Computed values

| crystal | system | theory | remark | lower limit of log10 of the uptake rate on Ru(0001) over that on SiOCH (150 °C) | upper limit of log10 of the uptake rate on Ru(0001) over that on SiOCH (150 °C) |
|---|---|---|---|---|---|
| bare Ru(0001) vs. methylated a-SiO₂ as a SiOCH model (2.8 nm⁻² Si-CH₃, 1.4 nm⁻² OH) | initial uptake of bis(ethylcyclopentadienyl)ruthenium after the inhibitor diethyl sulfide (100 Pa; a layer with a one-molecule gap in each cell wherever it stays), precursor pressure of 10 Pa | transition-state theory on r2SCAN+rVV10 (no better than guessing on published processes) | this method missed its lab check on sticking probabilities; first steps on ideal surfaces, not a film's selectivity; one patch of a glass that a learned potential made; the limits are for a further step that takes 1 s or no time; the slab may have a lower form; this approach missed its lab check on selectivity; uptake on Ru(0001) is rough; uptake on SiOCH may be too high | 18.8 | 22.8 |